orthorhombic LuNbO3 (Amm2) by r2SCAN+rVV10 -> mean atomic volume 12.2 Å^3/atom
cubic Ba2TiMoO6 (Fm-3m) by DFT (r2SCAN) -> total magnetic moment per atom 0.00 μB/atom
orthorhombic SO2Cl2 (Fdd2), (331) face by r2SCAN+rVV10 -> surface formation energy 0.13 J/m2
orthorhombic KBa2Ag3Te6 (Immm) by r2SCAN+rVV10 -> total magnetic moment per atom 0.00 μB/atom
ZnGaAl (P3m1) by DFT (PBEsol) -> shear modulus μ 10 GPa, elastic modulus (E) 28 GPa
hexagonal NaCu3S3 (P6_3/mmc) by r2SCAN+rVV10 -> E_form -0.51 eV per atom
tetragonal ordered In0.2Ga0.8N (I-4m2) by DFT (r2SCAN) -> total magnetic moment per atom 0.00 μB/atom
tetragonal NdZn2Si2 (I4/mmm) by linear response in r2SCAN -> electron-phonon coupling constant λ 0.49